Computed values

Formula & Symmetry & Functional & Gap slope with pressure [meV/GPa] & Calculated gap slope with log volume [eV] & Calculated least direct gap slope with log volume [eV] & Hydrostatic bulk modulus [GPa] \\
\hline
Sn(SCN)$_2$ & P$\bar{1}$, #2 & r²SCAN+rVV10 & -69.7 & 0.98 & 0.97 & 14.1 \\